Calculated properties

We ran SevenNet-0 (machine-learned potential) on a (1 0 0)-oriented surface of Co3Ta [I4/mmm] (5.4 Å thin film) and found that its surface energy σ is 2.39 J/m^2.
When a (0 0 1)-oriented surface of CuNi2 [C2/c] (8.1 Å thin film) is calculated with r2SCAN+rVV10 (remark: doubtful: it includes the strain energy of another functional's geometry), the surface energy σ is 2.16 J/m^2.
When a (0 0 1)-oriented surface of F4Tl2Zn [I4/mmm] (20.7 Å thin film) is calculated with PET-MAD-S 1.6 (machine-learned potential), the surface energy σ is 0.14 J/m^2.
When a (1 0 0)-oriented surface of BaF5IPb2 [P4/nmm] (9.0 Å thin film) is calculated with r2SCAN (remark: doubtful: it includes the strain energy of another functional's geometry), the surface energy σ is 0.54 J/m^2.
When a (11-20)-oriented surface of BaNi2Si [P63/mmc] (10.0 Å thin film) is calculated with PBEsol, the surface energy σ is 1.16 J/m^2.
When a (0 0 1)-oriented surface of Al2Mo [Cmcm] (9.2 Å thin film) is calculated with r2SCAN+D3(BJ), the surface energy σ is 2.75 J/m^2.
We ran HSE12s on a (0 1 0)-oriented surface of AgAl2SiSr [Imm2] (10.9 Å thin film) (remark: doubtful: it includes the strain energy of another functional's geometry) and found that its surface energy σ is 0.93 J/m^2.
When a (1 1 0)-oriented surface of Mo4Ta5 [I4/mmm] (20.4 Å thin film) is calculated with PBEsol, the surface energy σ is 2.85 J/m^2.